Computed values

Calculations on the reaction SiH2Br2(g) → SiH2Br* + Br* (dissociative adsorption) at the two atoms of one dimer (bare Si and bare Si) on otherwise hydrogen-covered, 2×1-reconstructed (001) surface of silicon (2.36 nm² surface cell) with rev-vdW-DF2//r2SCAN+rVV10 (remark: not checked against measurements) yield an adsorption energy before reaction (negative if bound) of -0.54 eV and a reaction energy (from the separated reactants to the product) of -2.46 eV.

With RPBE//r2SCAN+rVV10, we obtain for the etch step (*O)3Si(OH) + H2O(g) → (*O)2Si(OH)2 + *OH (H2O breaking the Si-O back bond) on hydroxylated low-cristobalite SiO2(101) with 4.9 non-geminal silanols per nm² (surface unit cell of 1.63 nm²) (remark: not checked against measurements) an adsorption energy before reaction (negative if bound) of -0.39 eV, a reaction energy (from the separated reactants to the product) of 1.08 eV and a reaction energy (from the separated reactants to the product, at the best site found) of 0.31 eV.